DFT results

Crystal & System & Method & Remark & Core-level Cu 2p3/2 binding energy (from the Fermi level, calibrated to one measured line) [eV] & Core-level Cu 2p3/2 binding-energy shift (relative to the substrate's own line) [eV] & Initial-state part of the Cu 2p3/2 shift (relative to the substrate's own line) [eV] & Final-state (screening) part of the Cu 2p3/2 shift (relative to the substrate's own line) [eV] \\
\hline
uncovered (111) face of copper & surface Cu atom (bonded to 9 Cu, and to O of the adsorbate; 0.1 Å above the adsorbate-free surface's top heavy atom; one of 2 alike) beside the adsorbed product of the step MoO2Cl2 → MoO2Cl* + Cl*, coverage 1.14 per nm² & r2SCAN ΔSCF on r2SCAN+rVV10 geometries & its lab check passed, but had no case like this; the product may have lower forms & 932.68 & -0.13 & -0.03 & -0.10 \\